First-principles data

Within r2SCAN meta-GGA, PbRuO3 (space group P63mc) is found to have a N(E) within ~0.4 eV of EF of 0.571 states/eV per atom.

Within PBEsol+SOC, RuFe2Al3 (space group P4/mmm) is found to have a net magnetization of 0.28 μB/atom.

A neutral vacant N site (VN) in cubic scandium nitride (N-rich case, periodic cell with 32 atoms) was studied in DFT (PBEsol), where its E_form equals 3.57 eV.

The (110) facet of Ir2PdGa3 (space group P4/mmm) (d_slab = 10.3 Å) was studied in r2SCAN meta-GGA, where its specific surface energy equals 1.45 J/m2.

Within DFT (PBEsol), Ba at the Ca position (BaCa) in Sr3Ca2Sb3 (space group P6_3/mcm) (substitution level 1/8) is found to have a N(E) within ~0.4 eV of EF of 0.353 states/eV per atom.

Within MS0, the (110) facet of Mg3IrAu2 (space group P4/mmm) (d_slab = 4.4 Å) is found to have an E_vac − EF of 3.70 eV.

Al substituting for Ga (site 1 of 3) in Zr3Ga5 (space group Cmcm) (1 in 20) was studied in DFT (PBEsol), where its substitutional energy equals 0.23 eV.

Within DFT-LDA, Ti at the Hf position (TiHf) (3-fold site) in Hf4SeS (space group P-6m2) (substitution level 1/16) (remark: doubtful: it includes the strain energy of another functional's geometry) is found to have a substitutional energy of 0.24 eV.

Zn substituting for Cu in Ni3Cu (space group C2/m) (1 in 9) was studied in r2SCAN meta-GGA, where its cell parameter a equals 4.292 Å, its unit cell dimension b equals 2.473 Å, its lattice constant c equals 8.227 Å, its ⟨d⟩ from the doped site to its 12 NNs equals 2.502 Å and its relative change in mean atomic volume equals 0.394 %.

Within DFT (PBEsol), a neutral vacant Ba site (VBa) (site 1 of 2) in Ba3ScNb2O9 (space group P-3m1) (30 atoms/cell) is found to have a mean outward relaxation of the nearest neighbours around the defect of 0.039 Å and a largest displacement of a host atom of 0.164 Å.

The (101) surface of TaAs2 (space group I4/mmm) (9.5 Å film) was studied in DFT-LDA (remark: doubtful), where its N(E) within ~0.2 eV of EF equals 0.465 states/eV per atom.

Re at the Ta position (ReTa) in 6H-Ba4Ta2O9 (space group P6_3/m) (substitution level 1/4) was studied in DD-PBE0, where its total spin magnetic moment of the cell equals 2 Bohr magnetons and its highest spin magnetic moment among all atomic sites equals 1.585 Bohr magnetons.

Within DFT-LDA, MgCd2ZnTe4 (space group Cm) (remark: doubtful: it includes the strain energy of another functional's geometry) is found to have an alloy formation enthalpy from the Cm parent compounds Cd3ZnTe4 and Mg3ZnTe4 of 0.982 meV per atom.

Within SG4, TiTaSi (space group I4/mmm) is found to have a volume of 16.2 A^3/atom.

Within BEEF-vdW, the (11-20) facet of La2Ni2GeSi (space group P-6m2) (d_slab = 8.1 Å) is found to have an E_vac − EF of 3.77 eV.

Within r2SCAN meta-GGA, Ni at the Fe position (NiFe) (site 4 of 4) in Fe13Co2Pt (space group P4/mmm) (7.69% Ni doping) is found to have a N(E) within ~0.4 eV of EF of 0.519 states/eV per atom, a spin polarization ratio near the Fermi energy of -49.63 %, a total spin magnetic moment of the cell of 38.74 Bohr magnetons and a highest spin magnetic moment among all atomic sites of 3.013 Bohr magnetons.